Within LDA, rhombohedral CdZnTeSe (R3m) is found to have a cell volume per atom of 27.4 A^3/atom.
Within MACE-MPA-0 (machine-learned potential), tetragonal Li$_6$O$_2$BrCl (P4/mmm) (1 + 1 superlattice) is found to have a bulk modulus B$_0$ of 57 GPa.